DFT results

1. W2OF8 [C2/m], +3.6% biaxial strain in the (001) plane: r2SCAN+rVV10 volume 16 Å³/atom
2. Cu5InSb [P4/mmm]: PET-OMat-S (machine-learned potential) lowest optical phonon at the zone centre (negative if imaginary) 72.76 cm⁻¹